wurtzite gallium nitride (P63mc), F–F defect pair (F_{N}–F_{N}), charge +1, spin 1/2, about C1 symmetry, nucleus: Ga with 4 N at 1.94 to 1.95 Å, 3.2 Å from the atom with the most spin; DD-PBE0 on HSE06 geometries (remark: this charge is never the stable one); e²qQ/h for ⁶⁹Ga: 3.66 MHz; Voronoi spin population of the atom: 0.011 electrons
reaction Ru(CH2CHCHCH2)(PhEt)* + O* → Ru(cyclo[C(CHCH3)CHCHCHCHCH])(CH2CHCHCH2)* + OH* on Ru(0001) precovered with 7.5 O per nm², 1.59 nm² cell, PhEt: ethylbenzene; optB88-vdW//rev-vdW-DF2 (remark: the same calculation in rev-vdW-DF2 missed its lab check on clean surfaces' barriers; the barrier may be far too high, as the path may not begin at the reactant's lowest pose; the barrier may be too low, as DFT didn't follow the whole path; the clean surface's cell may differ in width); transition-state energy relative to that on the clean surface, both referenced to the gas phase: 1.28 eV
HfZrO4 (Pc), Al on Zr's site next to W on Hf's site, polar orthorhombic phase, Hf and Zr in alternate (001) planes, charge -2, spin 3/2, about C1 symmetry, nucleus: W with 6 O at 2.08 to 2.24 Å, part of the defect and with the most spin; HSE (remark: transition-metal guests' couplings missed their lab check; much of the isotropic part may be the PAW potential's error; the PAW potential made test molecules' isotropic parts too large; the orbital term is left out, and may be large; the isotropic part lacks core polarization; in a test radical the isotropic part was over 25% off the all-electron value); A_iso(¹⁸³W): -144 MHz
amorphous SiO2 with 4.1 OH per nm², band of the Si-O stretch of OH bonded to Si (mixed with the bend of OH bonded to Si; motion of the slab's own bonds; the higher in wavenumber of 2 such; one mode per cell) at the reacting site before the step O-H* + SiMe2(NMe2)2 → O-SiMe(NMe2)2* + CH4, 1.5 nm² cell; GGA-PBEsol (remark: one small patch, and a learned potential made the glass); mean bond distance of the stretching bonds: 1.602 Å
Al on Si's site near the interface of Si3N4 on the polar faces of Al0.25Ga0.75N, 1.7 Å into the amorphous Si3N4 from interface 1, the metal face, (0001), of Al0.25Ga0.75N against Si3N4, at a site bonded to 4 N; HSE (remark: one site in one model); net spin magnetic moment in charge state +1: 0.00 μ_B; Al–N bond length, the shortest bond of the Al atom, in charge state +1: 1.764 Å; atomic charge of Al in the intrinsic atomic orbital basis, charge state +1: 1.17 e
decomposition of surface-bound cyclo[CH(SiI2)CHCHCHCH] to surface cyclopentadienyl and surface SiI2 on Ti5Si3(0001) terminated by both Si and Ti; r2SCAN+rVV10//rev-vdW-DF2 (remark: not checked against measurements; the surface itself rearranges; run without spin, with rev-vdW-DF2's change with spin added; the program warned about an electronic state); reaction energy at infinite separation of the adsorbed species: -1.57 eV
monoclinic hafnium oxide (P21/c), H–Ta defect pair (H_{i}–Ta_{Hf}), net spin 1 μB at charge +1 and 0 μB at charge 0, in a metastable form at charge +1; DD-r2SCAN (remark: one charge is never the lowest (negative U)); configuration-coordinate difference ΔQ between the q = +1 and q = 0 equilibrium geometries: 5.07 amu^½ Å; max. atomic displacement, +1/0: 1.05 Å
gaseous Cr(C6H6)(CO)2, name: (benzene)dicarbonylchromium; ωB97M-V//ωB97X-D3(BJ) (remark: not checked against measurements); vertical detachment energy (VDE) of the anion: 1.13 eV